Calculated properties

Within r²SCAN-D4//ωB97X-D3(BJ), the initial complex formed by RhCl(CO)2 and Si2H6 en route to Rh(SiH3)(CO)2 and SiH3Cl via gas-phase silylation (singlet) (remark: not checked against measurements) is found to have a H(298 K) − ΣH(free reactants, 298 K) of -89.6 kJ mol⁻¹.
Within r²SCAN-D4//ωB97X-D3(BJ), the reactant complex of the gas-phase ligand exchange SiH3N(CH3)2 + Al(CH3)3 → SiH3CH3 + Al(N(CH3)2)(CH3)2 (singlet) (remark: not checked against measurements) is found to have a H(298 K) − ΣH(free reactants, 298 K) of -93.1 kJ mol⁻¹.
the product complex of the gas-phase reaction MoCl5 + Si(NH2)4 → Mo(NH2)Cl4 + SiCl(NH2)3 (doublet; second reactant: a molecular model of an amino group; surface modeled: silicon nitride) was studied in r²SCAN-D4//ωB97X-D3(BJ) (remark: not checked against measurements), where its H(298 K) − ΣH(free reactants, 298 K) equals -130.3 kJ mol⁻¹.
Within PBE0-D3(BJ)//ωB97X-D3(BJ), the product complex of the gas-phase ligand exchange MoH2Cp2 + BCl3 → MoHCp2Cl + BHCl2 (singlet) (remark: not checked against measurements) is found to have a H(298 K) − ΣH(free reactants, 298 K) of -46.7 kJ mol⁻¹.
Within PW6B95-D3(BJ)//ωB97X-D3(BJ), the pre-abstraction complex for RhH(CO)4 + CH3 → Rh(CO)4 + CH4 (gas phase) (doublet) (remark: not checked against measurements) is found to have a H(298 K) − ΣH(free reactants, 298 K) of -0.3 kJ mol⁻¹.
Within PBE0-D3(BJ)//ωB97X-D3(BJ), the reactant complex of the gas-phase reaction HfCpCl3 + Si(OH)(CH3)(OSiH3)2 → Hf(OSi(CH3)(OSiH3)2)CpCl2 + HCl (singlet; second reactant: a molecular model of a silanol beside a methyl; surface modeled: a low-k organosilicate) (remark: not checked against measurements) is found to have a H(298 K) − ΣH(free reactants, 298 K) of -58.4 kJ mol⁻¹.
the product complex of the gas-phase reaction H2O + Si(OH)3(Si(OH)3) → SiH(OH)3 + Si(OH)4 (singlet; second reactant: a molecular model of an oxygen vacancy, which is an Si-Si bond; surface modeled: silica) was studied in r²SCAN-D4//ωB97X-D3(BJ) (remark: not checked against measurements), where its H(298 K) − ΣH(free reactants, 298 K) equals -182.6 kJ mol⁻¹.
the encounter complex in the gas-phase protolytic reaction of WF6 with N2H4 yielding W(NH2NH)F5 and HF (singlet) was studied in PW6B95-D3(BJ)//ωB97X-D3(BJ) (remark: not checked against measurements), where its H(298 K) − ΣH(free reactants, 298 K) equals -64.2 kJ mol⁻¹.
Within PW6B95-D3(BJ)//ωB97X-D3(BJ), the reactant complex of the gas-phase reaction MoH2Cp2 + Si(NH2)3 → MoHCp2 + SiH(NH2)3 (doublet; second reactant: a molecular model of a K centre, which is a threefold Si with an unpaired electron; surface modeled: silicon nitride) (remark: not checked against measurements) is found to have a H(298 K) − ΣH(free reactants, 298 K) of -108.0 kJ mol⁻¹.
the reactant complex of the gas-phase oxidative addition Ir(MeCp) + HI → IrH(MeCp)I (triplet) was studied in r²SCAN-D4//ωB97X-D3(BJ) (remark: not checked against measurements; strong spin-orbit coupling is left out), where its H(298 K) − ΣH(free reactants, 298 K) equals -123.5 kJ mol⁻¹.
Within r²SCAN-D4//ωB97X-D3(BJ), the reactant complex of the gas-phase oxidative addition IrCp(CO) + SiH2Cl2 → Ir(SiH2Cl)CpCl(CO) (triplet) (remark: not checked against measurements; strong spin-orbit coupling is left out) is found to have a H(298 K) − ΣH(free reactants, 298 K) of -26.5 kJ mol⁻¹.
the reactant complex of the gas-phase abstraction Pt(CH3)2(cod) + Cl → Pt(CH2)(CH3)(cod) + HCl (doublet; cod: 1,5-cyclooctadiene) was studied in PW6B95-D3(BJ)//ωB97X-D3(BJ) (remark: not checked against measurements), where its H(298 K) − ΣH(free reactants, 298 K) equals -140.1 kJ mol⁻¹.
Within r²SCAN-D4//ωB97X-D3(BJ), the reactant complex of the gas-phase reaction Ru(dmbd)(CO)2 + SiH3NHSiH3 → RuH(N(SiH3)2)(dmbd)(CO)2 (singlet; second reactant: a molecular model of an imide bridge; surface modeled: silicon nitride; dmbd: 2,3-dimethylbutadiene) (remark: not checked against measurements) is found to have a H(298 K) − ΣH(free reactants, 298 K) of -111.7 kJ mol⁻¹.
Within ωB97M-V//ωB97X-D3(BJ), the product complex of the gas-phase protolysis Ir(MeCp)(cod) + HI → Ir(cod)I + MeCpH (singlet; MeCpH: 1-methylcyclopentadiene, cod: 1,5-cyclooctadiene) (remark: not checked against measurements) is found to have a H(298 K) − ΣH(free reactants, 298 K) of -53.3 kJ mol⁻¹.
the product complex of the gas-phase ligand exchange SiH2Cl2 + AlH3 → SiH3Cl + AlH2Cl (singlet) was studied in r²SCAN-D4//ωB97X-D3(BJ) (remark: not checked against measurements), where its H(298 K) − ΣH(free reactants, 298 K) equals -108.2 kJ mol⁻¹.
Within ωB97M-V//ωB97X-D3(BJ), the pre-abstraction complex for NbBr5 + CH3 → NbBr4 + CH3Br (gas phase) (doublet) (remark: not checked against measurements) is found to have a H(298 K) − ΣH(free reactants, 298 K) of -22.5 kJ mol⁻¹.